First-principles data

PBEsol+D3(BJ) gives Na$_{6}$OSe$_{2}$ [P$\bar{3}$m1] a mean electronic relative permittivity of 4.515, a long-wavelength refractive index (mean over directions) of 2.125 and a birefringence (extraordinary less ordinary index) of 0.014.

HSE06+D3 predicts that BaO4Br2 [Ccce] has a computed smallest direct gap of 3.598 eV.

DFT-HSE06 predicts that GeTiO4 [Cc] (-1% biaxial strain in the (100) plane) (remark: without LO-TO splitting) has a highest zone-center phonon frequency of 1044 cm⁻¹.

PET-MAD-S 1.6 (machine-learned potential) gives Rh7Al [Fm-3m] a volume of 13.6 Å³ per atom.

DFT-r2SCAN gives NaAgSe [P63/mmc] a volume of 22.1 Å³ per atom.

DFT (LDA) gives W$_{3}$Ir intermetallic [Pm$\bar{3}$n] a lowest optical phonon at the zone centre (negative if imaginary) of 85.80 cm⁻¹.

DFT-r2SCAN predicts that Hf3Ni6Zn2Ga [Immm] has a volume of 13.6 Å³ per atom.

DFT-PBEsol gives SrLa2AlN [P4/mmm] a volume of 26.1 Å³ per atom.

DFT-r2SCAN predicts that the zinc sulfide ZnS [P3m1] has a lattice constant a of 3.808 Å, a lattice constant c of 24.94 Å, a density of 4.133 g/cm³, a mean distance to the nearest neighbour of 2.333 Å, a shortest distance from Zn to its first shell of neighbours of 2.332 Å and a longest distance from Zn to its first shell of neighbours of 2.338 Å. Measurements on ZnS (phase not stated) find a density of 4.06 g/cm³ (298 K).

DFT-PBEsol gives W2Ni [I4/mcm] a formation energy of 0.06 eV per atom.

DFT-PBEsol predicts that Mo$_{2}$IrNi intermetallic [P4/mmm] has an elastic Debye temperature of 458.0 K.

DFT (LDA) predicts that Mg$_{4}$LaY intermetallic [F$\bar{4}$3m] (ε$_{biax}$ = -1.5% in the (110) plane) has a density of states within about 0.2 eV of the Fermi level of 1.105 states/eV per atom.

AK13 predicts that In$_{2}$GaAs$_{2}$Sb [Cm] (remark: doubtful: the gap is so narrow that the bands may be inverted) has a mean electron effective mass of 0.03 electron masses.

DFT (LDA) predicts that ZnC4H4SeS3 [P1] (at 2 GPa) has a computed smallest direct gap of 1.924 eV.

HISS gives Ba$_{2}$CaSrTaNbO$_{9}$ [P3m1] (remark: doubtful: it includes the strain energy of another functional's geometry) an energy of mixing from Ba3SrTaNbO9 and Ca3SrTaNbO9 in the P3m1 structure of 14.9 meV/atom.

EAM (force field) gives Pt2Cu3Ag3 [Fmmm] an elastic Debye temperature of 267.5 K.